| formula | space group | system | theory | surface energy [J/m2] |
|---|---|---|---|---|
| (10-11) YIrZn surface | P-62m | - | r²SCAN | 1.41 |
| (041) ZrNi2Be3 surface | Cmmm | non-spin-polarized | r²SCAN | 2.43 |
| (10-10) Ta4Ni4B3 surface | P-6m2 | non-spin-polarized | r²SCAN | 2.48 |
| Mo5B6 | Cmmm | (101) surface | r²SCAN | 2.33 |
| (121) ErOsIr surface | Imma | - | r²SCAN | 2.32 |
| (20-21) Pa2HfSiN2 surface | P63/mmc | - | r²SCAN | 1.57 |
| (100) tantalum monoboride surface | Fm-3m | - | r²SCAN | 2.27 |
| Ti3TaO | Pm-3m | (310) surface | r²SCAN | 2.28 |
| Sc6In2N | Fm-3m | (331) surface | r²SCAN | 1.43 |
| (131) V5B6 surface | Cmmm | - | r²SCAN | 3.22 |
| Zr3Re3OsBe2 | P4322 | (116) surface | r²SCAN | 2.70 |
| (103) HfNi4Be2Si2 surface | P4/mmm | non-spin-polarized | r²SCAN | 2.22 |